DFT results

GaAlP2 [R3m], on the lattice of GaAlAs2 by r2SCAN => elastic Debye temperature 472.6 K
intermetallic MnAu [Pm$\bar{3}$m], +1% strain applied along the [001] axis by r2SCAN => calculated band gap 0.00 eV; vs experimental value: unstrained MnAu (phase not stated): band gap = 0 eV (metallic, no gap)
cesium zinc tin sulfide Cs$_{6}$ZnSnS$_{6}$ [Cm], under biaxial strain of +2.4% in the (100) plane by PBEsol => volume 36.4 Å³/atom
magnesium selenide MgSe [R3m] by PET-OMat-S (machine-learned potential) => energy relative to the P63mc structure -0.88 meV/atom
indium copper oxide InCu$_{3}$O$_{2}$ [Pmma] by PBEsol => calculated band gap 0.00 eV
Rb$_{2}$PbClF$_{6}$ [Fm$\bar{3}$m], same cell size and shape as Cs$_{2}$PbClF$_{6}$ by PBEsol => density of states within about 0.2 eV of the Fermi level 0.880 states/eV per atom
HfSi$_{2}$O$_{6}$ [C222] by PBE (remark: doubtful) => hole mass (harmonic mean over directions) 2.041 m_e
intermetallic Mn$_{2}$Ni$_{3}$Zn [P4/mmm] by PBEsol => volume 11.7 Å³/atom
alpha-NaVO3 [C2/c] by PBE+U => net moment 0.00 μB/atom
vanadium niobium oxide VNbO$_{4}$ [P$\bar{4}$2$_{1}$m], non-spin-polarized by AM05 (remark: doubtful) => density of states within about 0.4 eV of the Fermi level 0.748 states/eV per atom
γ′-Fe$_{3}$PdN, under biaxial strain of +1.2% in the (001) plane by PBE => density of states within about 0.2 eV of the Fermi level 0.847 states/eV per atom, spin polarisation near the Fermi level -70.13 %, largest spin moment on one atom 2.666 μB, energy relative to the unstrained cell 3.393 meV/atom, mean in-plane stress, positive in tension 3.852 GPa
A15 V$_{3}$Ni by optB86b-vdW => density of states within about 0.2 eV of the Fermi level 1.418 states/eV per atom
SnGeO$_{4}$ [I$\bar{4}$m2], -1.2% strain applied along the [001] axis by r2SCAN => volume 12.0 Å³/atom
TiSiC2 [P63mc] by r2SCAN => calculated smallest direct gap 1.500 eV
CdHgSeTe [P3m1] by Stillinger-Weber (force field) => lowest optical phonon at the zone centre (negative if imaginary) 52.10 cm⁻¹
ScZnAlO4 [R3m] by MACE-MPA-0 (machine-learned potential) => shear modulus (Hill average) 67.23 GPa, Young's modulus (Hill average) 178.4 GPa, elastic constant C11 270.1 GPa, elastic constant C12 125.0 GPa, elastic constant C13 118.9 GPa, elastic constant C33 276.3 GPa